β-Si3N4 (P63/m), Ge on Si's site next to Si on N's site, charge +2, spin 1/2, on the N site with 3 Si at a mean 1.74 Å, about Cs symmetry, nucleus: N with 3 Si at 1.72 to 1.74 Å, 3.99 Å from the atom with the most spin, mean of 2 alike; DD-PBE0 on HSE06 geometries; isotropic ¹⁴N hyperfine coupling a: 1.70 MHz; axial ¹⁴N hyperfine coupling b (A∥ = a + 2b): 0.59 MHz; quadrupole coupling eQVzz/h of ¹⁴N: -2.30 MHz; net spin on the atom (in its Voronoi cell): 0.009 electrons
aluminium nitride, V_N-Y_Al pair, charge -2, spin 1/2, about Cs symmetry, nucleus: N with 4 Al at 1.86 to 1.99 Å, 3.53 Å from the atom with the most spin, mean of 2 alike; hybrid DFT (HSE06); isotropic ¹⁴N hyperfine coupling a: 33.2 MHz; axial ¹⁴N hyperfine coupling b (A∥ = a + 2b): 2.51 MHz; net spin on the atom (in its Voronoi cell): 0.067 electrons; net s spin on the atom (in its PAW sphere): 0.011 electrons; net p spin on the atom (in its PAW sphere): 0.033 electrons
h-boron nitride, C_N-Be_B pair, at the measured lattice, charge +1, spin 1/2, about Cs symmetry, nucleus: N with 2 B at 1.46 Å and 1 Be at 1.67 Å, with the most spin, mean of 2 alike; DD-PBE0 on HSE06 geometries; isotropic ¹⁴N hyperfine coupling a: 28.4 MHz; axial ¹⁴N hyperfine coupling b (A∥ = a + 2b): 23.8 MHz; quadrupole coupling eQVzz/h of ¹⁴N: 2.93 MHz; net spin on the atom (in its Voronoi cell): 0.458 electrons
gallium mononitride, N_i-Sc_Ga pair, charge +1, spin 1, about Cs symmetry, nucleus: N with 1 N at 1.26 Å, 2 Ga at 1.98 Å and 1 Sc at 2.59 Å, part of the defect, 1.26 Å from the atom with the most spin; r²SCAN on HSE06 geometries (remark: in a test radical the isotropic part was over 25% off the all-electron value); isotropic ¹⁴N hyperfine coupling a: 21.2 MHz; axial ¹⁴N hyperfine coupling b (A∥ = a + 2b): 9.97 MHz
disilicon dinitride oxide (Cmc2_1, No. 36), N_O-B_Si pair, charge -1, spin 1/2, about C1 symmetry, nucleus: N with 3 Si at 1.71 to 1.74 Å, 2.72 Å from the atom with the most spin; PBEsol on HSE06 geometries; isotropic ¹⁴N hyperfine coupling a: 7.79 MHz; axial ¹⁴N hyperfine coupling b (A∥ = a + 2b): 2.51 MHz; quadrupole coupling eQVzz/h of ¹⁴N: -1.90 MHz; net spin on the atom (in its Voronoi cell): 0.047 electrons